Computed values

compound	space group	method	result
TaTiPN	I-4m2, #119	DFT (LDA)	crystal density 8.982 g/cc; average nearest-neighbor distance ⟨dNN⟩ 2.127 angstrom; a-axis lattice constant 4.703 angstrom; unit cell dimension c 9.153 angstrom; average distance between N and its 6 nearest neighbours 2.258 angstrom; average distance between P and its 6 nearest neighbours 2.419 angstrom
BaSrAg4As4	I41/amd	DFT-PBE	crystal density 6.795 g/cc; average nearest-neighbor distance ⟨dNN⟩ 2.838 angstrom; a-axis lattice constant 6.350 angstrom; unit cell dimension c 23.18 angstrom; average distance between Ba and its 16 nearest neighbours 3.557 angstrom; average distance between Sr and its 16 nearest neighbours 3.546 angstrom
MgZnSnSiO6	R3, #146	DFT-PBE	crystal density 5.213 g/cc; average nearest-neighbor distance ⟨dNN⟩ 1.894 angstrom; a-axis lattice constant 5.125 angstrom; unit cell dimension c 13.97 angstrom; average distance between Sn and its 6 nearest neighbours 2.083 angstrom; average distance between Si and its 6 nearest neighbours 1.840 angstrom
Ba6Sr6Pb4S3O	Fmm2	DFT-PBE	crystal density 4.944 g/cc; average nearest-neighbor distance ⟨dNN⟩ 3.042 angstrom; a-axis lattice constant 11.47 angstrom; b 11.69 angstrom; unit cell dimension c 22.95 angstrom; average distance between O and its 6 nearest neighbours 2.732 angstrom